Crystal	Space group	Functional	Result
K₂Np₃VO₁₂	C2/m	r²SCAN	absolute value of the spin moment μ_S at the Np site (SOC included) 0.91 μB; absolute value of the spin moment μ_S at the V site (SOC included) 0.72 μB; total m_s (with SOC) 1.94 μB per formula unit
Zn2PaPuO8	Cmmm	r²SCAN	absolute value of the spin moment μ_S at the Pu site (SOC included) 0.93 μB; total m_s (with SOC) 0.94 μB per formula unit
CdPuF₆	R3̄m	r2SCAN+U	absolute value of the spin moment μ_S at the Pu site (SOC included) 3.34 μB; total m_s (with SOC) 3.84 μB per formula unit
Ba₃Ta₄MoO₁₅	P4/mbm	r2SCAN+U	absolute value of the spin moment μ_S at the Mo site (SOC included) 1.14 μB